{"formula": "NaCu3Te2", "sg": "C2/m, no. 12", "xc": "r2SCAN", "volume [Å³ per atom]": 21.6}
{"formula": "ordered Rb0.75Na1.25TiO3", "sg": "Cm, no. 8", "xc": "HSE06", "calculated least direct gap [eV]": 5.38}